First-principles data

formula	symmetry	functional	elastic constant (C44) [GPa]	elastic constant (C55) [GPa]	elastic constant (C66) [GPa]
PbO₂ (plumbic oxide)	Pnma	DFT-r2SCAN	33.5	18.6	77.5